Computed values

At the r2SCAN level, cleavage on the (211) plane of TiC (space group Fm3̄m) (cleavage through an atomic plane whose atoms are split between the two surfaces, C-terminated on one side and Ti-terminated on the other) (remark: not checked against measurements; may depend on the slab's thickness; r2SCAN probably overstates the clean faces' magnetism; the clean faces are a reconstruction, which may need heat to form) shows a relaxed work of separation (both faces together, in the 1×1 cell) of 6.46 J/m².
At the r2SCAN level, cleavage through a sheet of Ti on Cu sites in the (100) plane of Cu (space group Fm-3m) (3.92 Ti per nm² or 1 per 4 primitive cells of the plane, neutral cell, cut between atomic planes 1.79 Å apart) (remark: not checked against measurements) shows a relaxed work of separation (both faces together) of 3.52 J/m².
According to r2SCAN, cleavage on the (110) plane of RhSi (space group P2₁3) (B20 prototype, cleavage between layers separated by 0.44 Å, symmetric Si termination) (remark: not checked against measurements) has a relaxed work of separation (both faces together, in the 1×1 cell) of 3.27 J/m², a rigid work of separation (both faces together, unrelaxed) of 3.65 J/m², a peak traction (in rigid separation) of 30.0 GPa, an opening at the peak traction of 0.5 Å and a rigid work of separation per broken bond of 0.32 eV.
At the RPBE on rescaled r2SCAN geometries level, cleavage through a sheet of Al on Ru sites in the (0001) plane of Ru (space group P63/mmc) (7.9 Al per nm² or 1 per 2 primitive cells of the plane, neutral cell, cut between atomic planes 2.13 Å apart) (remark: not checked against measurements; may be of another magnetic state) shows a relaxed work of separation (both faces together) of 3.98 J/m².
According to r2SCAN, cleavage through a sheet of Ag on Mo sites in the (100) plane of Mo (space group Im3̄m) (Ag areal density 2.52 nm⁻², i.e. 1 per 4 in-plane primitive cells, uncharged cell, interlayer spacing 1.58 Å at the cut) (remark: not checked against measurements; r2SCAN probably overstates the clean faces' magnetism) has a relaxed work of separation (both faces together) of 5.67 J/m².
According to r2SCAN+rVV10 on r2SCAN geometries, cleavage on the (210) plane of SrO (space group Fm3̄m) (stepped cleavage surface, 5.16 Å × 11.54 Å surface cell) (remark: not checked against measurements; may depend on the slab's thickness) has a relaxed work of separation (both faces together, for the lowest structure found in r2SCAN) of 2.08 J/m².
At the r2SCAN+rVV10 on r2SCAN geometries level, cleavage on the (100) plane of CaF₂ (space group Fm3̄m) (fluorite type, cut sharing a single atomic layer between the two halves, F termination top and bottom) (remark: not checked against measurements; may depend on the slab's thickness) shows a relaxed work of separation (both faces together, in the 1×1 cell) of 2.35 J/m².
According to optB88-vdW on rescaled r2SCAN+rVV10 geometries, cleavage on the (10-10) plane of BN (space group P6₃/mmc) (layered hexagonal phase, interplanar spacing of 1.44 Å at the cut, mixed B/N termination on both faces) (remark: not checked against measurements; the clean faces are a reconstruction, which may need heat to form; may depend on the slab's thickness; the slab may have begun to change phase, so it may depend on the thickness) has a relaxed work of separation (both faces together, in the 1×1 cell) of 4.04 J/m².
According to r2SCAN, cleavage on the (210) plane of LiF (space group Fm3̄m) (cleaved between atomic layers 0.89 Å apart, each surface terminated by both Li and F) (remark: not checked against measurements) has a relaxed work of separation (both faces together, in the 1×1 cell) of 1.432 J/m², a rigid work of separation (both faces together, unrelaxed) of 1.691 J/m², a peak traction (in rigid separation) of 12.5 GPa, an opening at the peak traction of 0.45 Å and a rigid work of separation per broken bond of 0.31 eV.
At the r2SCAN level, cleavage on the (001) plane of Bi2O2Se (space group I4/mmm) (anti-ThCr2Si2-type structure, a cut that shares one atomic plane's atoms between the two sides, with O outermost on both sides) (remark: not checked against measurements; the clean faces are a reconstruction, which may need heat to form; may depend on the slab's thickness) shows a relaxed work of separation (both faces together, in the 1×1 cell) of 2.42 J/m².